Simulation summary

DFT (PBEsol) run on AlZn2Au4Mg (No. 166), (10-10) slab, 3.9 Å film finished: density of states N(E) averaged over approximately EF ± 0.2 eV = 0.330 states/eV per atom
WC run on Ti3Ge (No. 63) finished: density of states N(E) averaged over approximately EF ± 0.2 eV = 0.941 states/eV per atom
DFT (LDA) run on Ni2Mo (No. 139), (001) slab, 10.7 Å film finished: density of states N(E) averaged over approximately EF ± 0.2 eV = 1.053 states/eV per atom
DFT (LDA) run on GeSbTe3 (No. 160), sheet, 3 layers finished: density of states N(E) averaged over approximately EF ± 0.2 eV = 0.540 states/eV per atom
r2SCAN+SOC run on NbZr3N3 (No. 63), (110) slab, 12.6 Å film finished: density of states N(E) averaged over approximately EF ± 0.2 eV = 0.661 states/eV per atom
LDA+U run on TiScO (No. 129), (110) slab, 8.9 Å film finished: density of states N(E) averaged over approximately EF ± 0.2 eV = 0.754 states/eV per atom
hybrid DFT (HSE06) run on NbTa2P (No. 63), (010) slab, 14.4 Å film finished: density of states N(E) averaged over approximately EF ± 0.2 eV = 0.503 states/eV per atom
DFT (PBEsol) run on Sc2TiRu3Si3 (Amm2), (010) surface, 5.8 Å film finished: density of states N(E) averaged over approximately EF ± 0.2 eV = 0.879 states/eV per atom